tetragonal yttrium dicarbide, (110)-oriented surface, outermost layer YC<sub>2</sub>, subsurface YC<sub>2</sub> by r²SCAN -> tensile surface stress τ averaged over in-plane directions 1.4 N/m
Pd<sub>3</sub>Rb<sub>2</sub>Se<sub>4</sub> (Fddd), As substitutional on Se (As<sub>Se</sub>) by r2SCAN+rVV10 with HSE06 band edges -> donor level (+/0) above E<sub>v</sub> 0.23 eV, donor ionization energy (+/0) 1.40 eV, acceptor ionization energy (0/-) 0.79 eV, acceptor level (0/-) below E<sub>c</sub> 0.84 eV